Calculated properties

thermal ALD of Cu on Cu(111) from Cu(hfac)(cod), then HI, then H2, doses: 10 Pa for 2 s then 100 Pa for 10 s then 100 Pa for 10 s, with 5 s purges, cod: 1,5-cyclooctadiene, hfac: hexafluoroacetylacetonate by a mean-field microkinetic model on r2SCAN+rVV10//rev-vdW-DF2 (worse than guessing on published processes) (remark: this model missed its lab check; the precursor already loosens a ligand as it lands; the model has no sink for the precursor's carbon, so any that stays limits growth; no sign that the precursor is stable; the window has gaps; near this end, growth that counts as self-limited may still rise with the dose) → T_max of the ALD window (temperature scan from 50 to 400 °C) 400 °C